DFT results

* Ag2TaV2S6 (P-1, No. 2): r²SCAN hole mass (at 14° from [1−10]) 1.3 m_e, hole mass (at 5° from c) 1.8 m_e, hole mass (at 15° from [110]) 2.9 m_e
* SrCaZnSbP (Cmc21): r2SCAN+rVV10 hole mass (along a) 0.11 m_e, hole mass (along c) 0.60 m_e, hole mass (along b) 0.62 m_e
* C9H7Cl2NO (P-1, No. 2): r2SCAN+rVV10 hole mass (along [01−1]) 3.0 m_e, hole mass (at 9° from [011]) 4.8 m_e, hole mass (at 9° from the normal to the bc plane) 20 m_e
* NaAuBr4·2H2O (Pnma, No. 62): r2SCAN+rVV10 hole mass (along b) 1.4 m_e